Calculated properties

Ge vacancy near the interface of pseudomorphic Si on Si0.75Ge0.25(001), d = 2.1 Å from interface 1 into Si0.75Ge0.25, NN: 4 Si by HSE06 (remark: one site in one model; one charge is only metastable; this method missed its lab check) -> defect transition level above the valence band of Si0.75Ge0.25 for charge +2 → +1, without lattice relaxation after the transition -0.02 eV, Franck-Condon shift in the final state of the +2 → +1 charge transition 0.13 eV, defect transition level above the valence band of Si0.75Ge0.25 for charge +1 → +2, without lattice relaxation after the transition -0.32 eV, Franck-Condon shift in the final state of the +1 → +2 charge transition 0.17 eV, offset ΔQ of the potential energy minima in the configuration coordinate diagram, +2/+1 4.7 amu^½ Å